First-principles data

Q: What does r2SCAN+rVV10 give for C10H4Cl2N2S [P-1]?
A: The K/μ is 1.96, the speed of longitudinal sound waves is 3.38 km/s, the transverse sound velocity is 1.86 km/s, the v<sub>m</sub> is 2.07 km/s, the Debye characteristic temperature is 267 K and the theoretical minimum κ<sub>L</sub> is 0.74 W/(m K).

Q: What does r²SCAN give for AgAu5Bi [P4/mmm] (remark: metallic, and in good metals electrons carry most of the heat)?
A: The K/μ is 5.88, the speed of longitudinal sound waves is 2.94 km/s, the transverse sound velocity is 1.09 km/s, the v<sub>m</sub> is 1.24 km/s, the Debye characteristic temperature is 135 K and the theoretical minimum κ<sub>L</sub> is 0.38 W/(m K).

Q: What does r²SCAN give for NiRh<sub>5</sub>In<sub>6</sub> [P2/m] (remark: metallic, and in good metals electrons carry most of the heat)?
A: The K/μ is 2.72, the speed of longitudinal sound waves is 4.77 km/s, the transverse sound velocity is 2.37 km/s, the v<sub>m</sub> is 2.66 km/s, the Debye characteristic temperature is 312 K and the theoretical minimum κ<sub>L</sub> is 0.82 W/(m K).

Q: What does r²SCAN give for TaMn2Ga5 [I4/mmm] (remark: metallic, and in good metals electrons carry most of the heat)?
A: The K/μ is 1.80, the speed of longitudinal sound waves is 4.68 km/s, the transverse sound velocity is 2.64 km/s, the v<sub>m</sub> is 2.94 km/s, the Debye characteristic temperature is 357 K and the theoretical minimum κ<sub>L</sub> is 0.92 W/(m K).

Q: What does r2SCAN+rVV10 give for Ba<sub>3</sub>SrCa<sub>2</sub>Te<sub>6</sub> [C2/m]?
A: The K/μ is 1.68, the speed of longitudinal sound waves is 3.63 km/s, the transverse sound velocity is 2.09 km/s, the v<sub>m</sub> is 2.32 km/s, the Debye characteristic temperature is 205 K and the theoretical minimum κ<sub>L</sub> is 0.38 W/(m K).

Task: estimate the r²SCAN result for K<sub>2</sub>Zn<sub>2</sub>(SO<sub>4</sub>)<sub>3</sub> [P2<sub>1</sub>3].
Answer: K/μ 1.93, speed of longitudinal sound waves 5.54 km/s, transverse sound velocity 3.07 km/s, v<sub>m</sub> 3.42 km/s, Debye characteristic temperature 434 K and theoretical minimum κ<sub>L</sub> 1.2 W/(m K)

Task: estimate the r²SCAN result for Y<sub>2</sub>Ir<sub>4</sub>AlSn<sub>3</sub> [P-4m2] (remark: metallic, and in good metals electrons carry most of the heat).
Answer: K/μ 7.51, speed of longitudinal sound waves 3.98 km/s, transverse sound velocity 1.34 km/s, v<sub>m</sub> 1.52 km/s, Debye characteristic temperature 166 K and theoretical minimum κ<sub>L</sub> 0.50 W/(m K)

Task: estimate the r²SCAN result for TaO<sub>2</sub>F [Imma].
Answer: K/μ 2.12, speed of longitudinal sound waves 6.93 km/s, transverse sound velocity 3.73 km/s, v<sub>m</sub> 4.16 km/s, Debye characteristic temperature 501 K and theoretical minimum κ<sub>L</sub> 1.3 W/(m K)

Task: estimate the r²SCAN result for Sr2Co2P2N [C2/m] (remark: metallic, and in good metals electrons carry most of the heat).
Answer: K/μ 1.51, speed of longitudinal sound waves 5.34 km/s, transverse sound velocity 3.16 km/s, v<sub>m</sub> 3.50 km/s, Debye characteristic temperature 402 K and theoretical minimum κ<sub>L</sub> 0.97 W/(m K)

Task: estimate the r²SCAN result for La<sub>2</sub>Pd<sub>4</sub>CuGa<sub>3</sub> [P-4m2] (remark: metallic, and in good metals electrons carry most of the heat).
Answer: K/μ 6.47, speed of longitudinal sound waves 3.92 km/s, transverse sound velocity 1.40 km/s, v<sub>m</sub> 1.59 km/s, Debye characteristic temperature 177 K and theoretical minimum κ<sub>L</sub> 0.52 W/(m K)

Task: estimate the r2SCAN+U result for Cs<sub>2</sub>VO(P<sub>2</sub>O<sub>7</sub>) [Pnma].
Answer: K/μ 2.61, speed of longitudinal sound waves 3.65 km/s, transverse sound velocity 1.84 km/s, v<sub>m</sub> 2.06 km/s, Debye characteristic temperature 234 K and theoretical minimum κ<sub>L</sub> 0.60 W/(m K)

Task: estimate the r²SCAN result for HfCuAu [P4/mmm] (remark: metallic, and in good metals electrons carry most of the heat).
Answer: K/μ 4.08, speed of longitudinal sound waves 3.81 km/s, transverse sound velocity 1.64 km/s, v<sub>m</sub> 1.85 km/s, Debye characteristic temperature 216 K and theoretical minimum κ<sub>L</sub> 0.60 W/(m K)

Task: estimate the r²SCAN result for V<sub>6</sub>PtAl [Pm-3] (remark: metallic, and in good metals electrons carry most of the heat).
Answer: K/μ 1.74, speed of longitudinal sound waves 6.25 km/s, transverse sound velocity 3.57 km/s, v<sub>m</sub> 3.96 km/s, Debye characteristic temperature 494 K and theoretical minimum κ<sub>L</sub> 1.3 W/(m K)

Task: estimate the r²SCAN result for MgTiNi<sub>2</sub> [P4/mmm] (remark: metallic, and in good metals electrons carry most of the heat).
Answer: K/μ 2.21, speed of longitudinal sound waves 5.67 km/s, transverse sound velocity 3.01 km/s, v<sub>m</sub> 3.37 km/s, Debye characteristic temperature 418 K and theoretical minimum κ<sub>L</sub> 1.1 W/(m K)

Q: What does r²SCAN give for Ca2PF [Pmmn]?
A: The K/μ is 1.71, the speed of longitudinal sound waves is 6.45 km/s, the transverse sound velocity is 3.70 km/s, the v<sub>m</sub> is 4.11 km/s, the Debye characteristic temperature is 442 K and the theoretical minimum κ<sub>L</sub> is 1.0 W/(m K).

Q: What does r²SCAN give for YbAuCd [Pnma] (remark: metallic, and in good metals electrons carry most of the heat)?
A: The K/μ is 2.76, the speed of longitudinal sound waves is 2.99 km/s, the transverse sound velocity is 1.48 km/s, the v<sub>m</sub> is 1.66 km/s, the Debye characteristic temperature is 174 K and the theoretical minimum κ<sub>L</sub> is 0.41 W/(m K).

Task: estimate the r²SCAN result for Ti<sub>5</sub>Ta<sub>4</sub>W<sub>2</sub> [P-1] (remark: metallic, and in good metals electrons carry most of the heat).
Answer: K/μ 3.76, speed of longitudinal sound waves 4.31 km/s, transverse sound velocity 1.91 km/s, v<sub>m</sub> 2.16 km/s, Debye characteristic temperature 249 K and theoretical minimum κ<sub>L</sub> 0.68 W/(m K)

Task: estimate the r²SCAN result for V<sub>4</sub>SiC<sub>2</sub> [Cmcm] (remark: metallic, and in good metals electrons carry most of the heat).
Answer: K/μ 1.91, speed of longitudinal sound waves 8.58 km/s, transverse sound velocity 4.77 km/s, v<sub>m</sub> 5.31 km/s, Debye characteristic temperature 714 K and theoretical minimum κ<sub>L</sub> 2.1 W/(m K)

Q: What does r2SCAN+rVV10 give for C18H46Cl2N2O2Si2 [P-1]?
A: The K/μ is 2.16, the speed of longitudinal sound waves is 4.04 km/s, the transverse sound velocity is 2.16 km/s, the v<sub>m</sub> is 2.41 km/s, the Debye characteristic temperature is 350 K and the theoretical minimum κ<sub>L</sub> is 1.1 W/(m K).

Task: estimate the r²SCAN result for KTaSiS5 [P-1].
Answer: K/μ 1.68, speed of longitudinal sound waves 3.33 km/s, transverse sound velocity 1.92 km/s, v<sub>m</sub> 2.13 km/s, Debye characteristic temperature 218 K and theoretical minimum κ<sub>L</sub> 0.47 W/(m K)

Task: estimate the r²SCAN result for ScNiRu [Imma] (remark: metallic, and in good metals electrons carry most of the heat).
Answer: K/μ 2.68, speed of longitudinal sound waves 5.91 km/s, transverse sound velocity 2.95 km/s, v<sub>m</sub> 3.31 km/s, Debye characteristic temperature 401 K and theoretical minimum κ<sub>L</sub> 1.1 W/(m K)

Task: estimate the r²SCAN result for Pd<sub>4</sub>Bi<sub>3</sub> [I4/mmm] (remark: metallic, and in good metals electrons carry most of the heat).
Answer: K/μ 5.22, speed of longitudinal sound waves 3.32 km/s, transverse sound velocity 1.30 km/s, v<sub>m</sub> 1.47 km/s, Debye characteristic temperature 161 K and theoretical minimum κ<sub>L</sub> 0.44 W/(m K)

Q: What does r²SCAN give for CuGa<sub>2</sub>Se<sub>4</sub> [P-42m] (remark: metallic, and in good metals electrons carry most of the heat)?
A: The K/μ is 2.31, the speed of longitudinal sound waves is 3.80 km/s, the transverse sound velocity is 1.99 km/s, the v<sub>m</sub> is 2.23 km/s, the Debye characteristic temperature is 232 K and the theoretical minimum κ<sub>L</sub> is 0.53 W/(m K).

Task: estimate the r²SCAN result for cubic perovskite CsHgF<sub>3</sub>.
Answer: K/μ 3.17, speed of longitudinal sound waves 3.57 km/s, transverse sound velocity 1.68 km/s, v<sub>m</sub> 1.89 km/s, Debye characteristic temperature 210 K and theoretical minimum κ<sub>L</sub> 0.54 W/(m K)

Task: estimate the r²SCAN result for Sc3Zn2Al [Cmmm] (remark: metallic, and in good metals electrons carry most of the heat).
Answer: K/μ 1.85, speed of longitudinal sound waves 5.70 km/s, transverse sound velocity 3.19 km/s, v<sub>m</sub> 3.55 km/s, Debye characteristic temperature 398 K and theoretical minimum κ<sub>L</sub> 0.95 W/(m K)

Q: What does r²SCAN give for La<sub>2</sub>Rh<sub>2</sub>Bi [P4/mbm] (remark: metallic, and in good metals electrons carry most of the heat)?
A: The K/μ is 3.93, the speed of longitudinal sound waves is 3.51 km/s, the transverse sound velocity is 1.53 km/s, the v<sub>m</sub> is 1.73 km/s, the Debye characteristic temperature is 178 K and the theoretical minimum κ<sub>L</sub> is 0.44 W/(m K).

Q: What does r²SCAN give for SrZnIn<sub>3</sub> [Cmcm] (remark: metallic, and in good metals electrons carry most of the heat)?
A: The K/μ is 1.74, the speed of longitudinal sound waves is 3.60 km/s, the transverse sound velocity is 2.06 km/s, the v<sub>m</sub> is 2.28 km/s, the Debye characteristic temperature is 230 K and the theoretical minimum κ<sub>L</sub> is 0.49 W/(m K).

Q: What does r²SCAN give for Cu(NO<sub>3</sub>)<sub>2</sub> [Pmn2<sub>1</sub>]?
A: The K/μ is 1.50, the speed of longitudinal sound waves is 3.47 km/s, the transverse sound velocity is 2.06 km/s, the v<sub>m</sub> is 2.28 km/s, the Debye characteristic temperature is 288 K and the theoretical minimum κ<sub>L</sub> is 0.76 W/(m K).

Q: What does r²SCAN give for CeCuSi [P63/mmc] (remark: metallic, and in good metals electrons carry most of the heat)?
A: The K/μ is 1.52, the speed of longitudinal sound waves is 4.88 km/s, the transverse sound velocity is 2.89 km/s, the v<sub>m</sub> is 3.21 km/s, the Debye characteristic temperature is 349 K and the theoretical minimum κ<sub>L</sub> is 0.79 W/(m K).

Task: estimate the r²SCAN result for Y3Cu4Zn2 [Amm2] (remark: metallic, and in good metals electrons carry most of the heat).
Answer: K/μ 2.76, speed of longitudinal sound waves 4.39 km/s, transverse sound velocity 2.17 km/s, v<sub>m</sub> 2.44 km/s, Debye characteristic temperature 275 K and theoretical minimum κ<sub>L</sub> 0.70 W/(m K)

Q: What does r²SCAN give for RbGa<sub>3</sub> [I-4m2]?
A: The K/μ is 1.32, the speed of longitudinal sound waves is 3.91 km/s, the transverse sound velocity is 2.40 km/s, the v<sub>m</sub> is 2.65 km/s, the Debye characteristic temperature is 271 K and the theoretical minimum κ<sub>L</sub> is 0.57 W/(m K).

Task: estimate the r²SCAN result for SrAg<sub>2</sub>SiF<sub>8</sub> [P2/m].
Answer: K/μ 3.27, speed of longitudinal sound waves 3.83 km/s, transverse sound velocity 1.79 km/s, v<sub>m</sub> 2.01 km/s, Debye characteristic temperature 247 K and theoretical minimum κ<sub>L</sub> 0.70 W/(m K)